First-principles data

| formula | space group | functional | result | measured |
|---|---|---|---|---|
| Ac2InSe4Br | Pbam | r2SCAN+rVV10 | ρ_calc 7.34 g cm⁻³; decomposition energy (negative if stable) 7 meV atom⁻¹; E_coh 4.68 eV per atom | - |
| NpRu2Si2 | I4/mmm | DFT-PBE | ρ_calc 9.85 g cm⁻³; decomposition energy (negative if stable) -58 meV atom⁻¹; E_coh 6.16 eV per atom | - |
| Sc3Ta5V16 | P-43m | DFT-r2SCAN | ρ_calc 8.16 g cm⁻³; decomposition energy (negative if stable) 156 meV atom⁻¹; E_coh 5.20 eV per atom; electronic density of states at the Fermi level N(EF) 1.24 per eV per atom | - |
| LuNiSi2 | Cmcm | DFT-r2SCAN | ρ_calc 7.81 g cm⁻³; decomposition energy (negative if stable) -36 meV atom⁻¹; E_coh 5.39 eV per atom; electronic density of states at the Fermi level N(EF) 0.32 per eV per atom | - |
| alpha-tellurium dioxide | P4_12_12 | DFT-r2SCAN | ρ_calc 5.87 g cm⁻³; decomposition energy (negative if stable) -63 meV atom⁻¹; E_coh 3.71 eV per atom | density = 5.99 g/cm³ (paratellurite, 298 K), cohesive energy = 3.57 eV per atom (heats of formation) |
| NaSbS2 (sodium antimony disulfide) | Pm | r2SCAN+rVV10 | ρ_calc 3.69 g cm⁻³; E_coh 3.30 eV per atom | NaSbS2 (β, NaCl type, high-temperature modification, Fm-3m): density = 3.6 g/cm³ (X-ray density) |
| Cs2Li3CrTe4 | Ibam | DFT-r2SCAN | ρ_calc 4.26 g cm⁻³; decomposition energy (negative if stable) 37 meV atom⁻¹; E_coh 2.89 eV per atom; electronic density of states at the Fermi level N(EF) 0.37 per eV per atom | - |
| FrRa2SbBr2 | P-3m1 | r2SCAN+rVV10 | ρ_calc 5.65 g cm⁻³; decomposition energy (negative if stable) 30 meV atom⁻¹ | - |
| inverse spinel magnesium orthotitanate | Imma | r2SCAN+rVV10 | ρ_calc 3.58 g cm⁻³; decomposition energy (negative if stable) 33 meV atom⁻¹; E_coh 6.03 eV per atom | Mg2TiO4 (Fd-3m): density = 3.52 g/cm³ (293 K) |
| Mn2P (dimanganese phosphide) | Pnma | DFT-r2SCAN | ρ_calc 6.50 g cm⁻³; E_coh 3.83 eV per atom; electronic density of states at the Fermi level N(EF) 0.249 per eV per atom | Mn2P (P-62m): density = 6.333 g/cm³ (X-ray) |
| AgCuF3 | P-1 | DFT-r2SCAN | ρ_calc 6.11 g cm⁻³; decomposition energy (negative if stable) -4 meV atom⁻¹; E_coh 3.46 eV per atom | - |
| LiScO2 (lithium scandate) | I4_1/amd | DFT-r2SCAN | ρ_calc 3.44 g cm⁻³; E_coh 6.07 eV per atom | - |